Crystal & Space group & Case & Functional & Remark & Result \\
\hline
TlAgTe & Pnma & -0.8% (001) biaxial strain & GGA-PBE & doubtful & hole mass (harmonic mean over directions) 0.522 m_e \\
Al4P3As & R3m & strained +6.75% in shear between [1-100] and [0001] & BLYP & - & hole mass (harmonic mean over directions) 0.326 m_e; energy relative to the unstrained cell 13.94 meV/atom; shear stress 2.970 GPa \\